DFT results

amorphous As24Ge22Sb22Te32 by r2SCAN with HSE06's shift (remark: a learned potential made the glass; this method failed a lab check: Tauc gap, between like materials) → calculated optical band gap Eg from the Tauc plot 0.428 eV
a-Si0.63Sr0.27P0.1O1.78 by r2SCAN with HSE06's shift (remark: a learned potential made the glass) → calculated optical band gap Eg from the Tauc plot 6.65 eV, n at 633 nm 1.555
amorphous Nb87Si13 oxide by r2SCAN with HSE06's shift (remark: a learned potential made the glass) → calculated optical band gap Eg from the Tauc plot 4.19 eV
amorphous Sb36Ge30Te34 by r2SCAN with HSE06's shift (remark: a learned potential made the glass; this method failed a lab check: Tauc gap, between like materials) → calculated optical band gap Eg from the Tauc plot 0.325 eV
a-Sn0.68Hf0.23Zn0.09O1.91 by r2SCAN with HSE06's shift (remark: a learned potential made the glass) → calculated optical band gap Eg from the Tauc plot 2.86 eV, n at 633 nm 2.065
a-Zr0.66La0.19Hf0.15O1.9 by r2SCAN with HSE06's shift (remark: a learned potential made the glass) → calculated optical band gap Eg from the Tauc plot 5.22 eV, n at 633 nm 2.123
a-Al0.31Ti0.24Si0.23Hf0.22O1.85 by r2SCAN with HSE06's shift (remark: a learned potential made the glass) → calculated optical band gap Eg from the Tauc plot 4.37 eV, n at 633 nm 1.886
a-Hf0.27Ta0.27Ti0.24La0.22O2.02 by r2SCAN with HSE06's shift (remark: a learned potential made the glass) → calculated optical band gap Eg from the Tauc plot 4.49 eV, n at 633 nm 2.142
a-Zr0.61Ta0.26La0.13O2.06 by r2SCAN with HSE06's shift (remark: a learned potential made the glass) → calculated optical band gap Eg from the Tauc plot 5.00 eV, n at 633 nm 2.157
amorphous silicon aluminum oxynitride (Al/(Si+Al) = 0.27, N/(N+O) = 0.09) by r2SCAN with HSE06's shift (remark: a learned potential made the glass) → calculated optical band gap Eg from the Tauc plot 6.25 eV, n at 633 nm 1.541
amorphous Zr65Hf27Ge8 oxide by r2SCAN with HSE06's shift (remark: a learned potential made the glass) → calculated optical band gap Eg from the Tauc plot 5.09 eV, n at 633 nm 2.141
a-La0.75Al0.25O1.5 by r2SCAN with HSE06's shift (remark: a learned potential made the glass) → calculated optical band gap Eg from the Tauc plot 5.15 eV, n at 633 nm 1.993
a-Ge0.48Te0.52O2 by r2SCAN with HSE06's shift (remark: a learned potential made the glass) → calculated optical band gap Eg from the Tauc plot 3.96 eV, n at 633 nm 1.954
amorphous silicon aluminum oxynitride (Al/(Si+Al) = 0.29, N/(N+O) = 0.28) by r2SCAN with HSE06's shift (remark: a learned potential made the glass) → calculated optical band gap Eg from the Tauc plot 5.65 eV, n at 633 nm 1.683
a-Ta0.73Ga0.27O2.23 by r2SCAN with HSE06's shift (remark: a learned potential made the glass) → calculated optical band gap Eg from the Tauc plot 4.80 eV, n at 633 nm 2.013
a-Ti0.66Hf0.14Ta0.14Zr0.06O2.07 by r2SCAN with HSE06's shift (remark: a learned potential made the glass) → calculated optical band gap Eg from the Tauc plot 4.12 eV, n at 633 nm 2.328
a-Si0.78Mg0.22O1.78 by r2SCAN with HSE06's shift (remark: a learned potential made the glass) → calculated optical band gap Eg from the Tauc plot 6.51 eV, n at 633 nm 1.490
amorphous aluminum yttrium silicon oxynitride (Y/(Al+Y+Si) = 0.26, Si/(Al+Y+Si) = 0.14, N/(N+O) = 0.32) by r2SCAN with HSE06's shift (remark: a learned potential made the glass) → calculated optical band gap Eg from the Tauc plot 4.73 eV, n at 633 nm 1.913
a-Te0.45Ge0.42As0.13 by r2SCAN with HSE06's shift (remark: a learned potential made the glass; this method failed a lab check: Tauc gap, between like materials) → calculated optical band gap Eg from the Tauc plot 0.384 eV
a-Hf0.78W0.22O2.22 by r2SCAN with HSE06's shift (remark: a learned potential made the glass) → calculated optical band gap Eg from the Tauc plot 4.35 eV, n at 633 nm 2.022
amorphous Pb50Ti50 oxide by r2SCAN with HSE06's shift (remark: a learned potential made the glass) → calculated optical band gap Eg from the Tauc plot 3.50 eV, n at 633 nm 2.357
amorphous Ta71Si24Al5 oxide by r2SCAN with HSE06's shift (remark: a learned potential made the glass) → calculated optical band gap Eg from the Tauc plot 4.85 eV, n at 633 nm 1.895
amorphous Hf50Si36Ti14 oxide by r2SCAN with HSE06's shift (remark: a learned potential made the glass) → calculated optical band gap Eg from the Tauc plot 4.44 eV, n at 633 nm 1.872
amorphous Si87B13 oxynitride with 35% N by r2SCAN with HSE06's shift (remark: a learned potential made the glass) → calculated optical band gap Eg from the Tauc plot 5.06 eV, n at 633 nm 1.644
amorphous Sn77Zn10Al8Ga5 oxide by r2SCAN with HSE06's shift (remark: a learned potential made the glass) → calculated optical band gap Eg from the Tauc plot 2.34 eV, n at 633 nm 2.035
amorphous Si58Al42 oxynitride with 18% N by r2SCAN with HSE06's shift (remark: a learned potential made the glass) → calculated optical band gap Eg from the Tauc plot 5.98 eV, n at 633 nm 1.656
a-Te0.34Se0.32As0.22Sb0.12 by r2SCAN with HSE06's shift (remark: a learned potential made the glass; this method failed a lab check: Tauc gap, between like materials) → calculated optical band gap Eg from the Tauc plot 1.10 eV
amorphous Al80Mg20 oxide by r2SCAN with HSE06's shift (remark: a learned potential made the glass) → calculated optical band gap Eg from the Tauc plot 5.15 eV, n at 633 nm 1.662
amorphous Ti43Zr29Hf28 oxide by r2SCAN with HSE06's shift (remark: a learned potential made the glass) → calculated optical band gap Eg from the Tauc plot 4.27 eV, n at 633 nm 2.242
amorphous La67Hf25Ta8 oxide by r2SCAN with HSE06's shift (remark: a learned potential made the glass) → calculated optical band gap Eg from the Tauc plot 5.09 eV, n at 633 nm 2.086
amorphous Hf43Al38La19 oxide by r2SCAN with HSE06's shift (remark: a learned potential made the glass) → calculated optical band gap Eg from the Tauc plot 5.72 eV, n at 633 nm 1.947
amorphous silicon aluminum oxynitride (Al/(Si+Al) = 0.08, N/(N+O) = 0.42) by r2SCAN with HSE06's shift (remark: a learned potential made the glass) → calculated optical band gap Eg from the Tauc plot 5.46 eV, n at 633 nm 1.746